DFT results

Task: estimate the HSE06 ΔSCF result for an As atom (bonded to 1 As at 2.48 Å, 2 Ga at 2.49 to 2.52 Å and 1 Al at 2.77 Å; 0.0 Å from the defect's centre; 1.0 Å into the GaAs from the interface) at an As dangling bond (backed by two Ga and one Al) (charge +1; 1.0 Å into the GaAs from the interface) in a stack of Al2O3 on As-terminated GaAs(001) (remark: atoms' shifts narrowly missed their lab check; one small model of the interface).
Answer: E$_{B}$(As 3d, with defect) − E$_{B}$(As 3d, same atom without defect) 0.47 eV

Q: What does r²SCAN ΔSCF give for Mg on Ga's site next to Se on As's site in zinc-blende GaAs (F-43m) (charge 0, atom: As with 3 Ga at 2.42 to 2.43 Å and 1 Mg at 2.53 Å, 2.5 Å from the defect) (remark: such values missed their lab check; one k-point can split like atoms by about 0.3 eV)?
A: The ΔBE(As 3d) vs. defect-free bulk is -0.43 eV, the initial-state contribution to the As 3d core-level shift relative to the perfect crystal is -0.52 eV and the final-state contribution to the As 3d core-level shift relative to the perfect crystal is 0.09 eV.